{"formula": "potassium lead oxide (K2PbO3)", "sg": "No. 193", "xc": "r2SCAN meta-GGA", "density [g/cm³]": 5.70, "energy above competing phases [meV/atom]": -60, "cohesive energy [eV/atom]": 3.58}
{"formula": "strontium aluminum phosphide (Sr3Al2P4)", "sg": "No. 15", "xc": "r2SCAN meta-GGA", "net moment [μB/atom]": 0.00}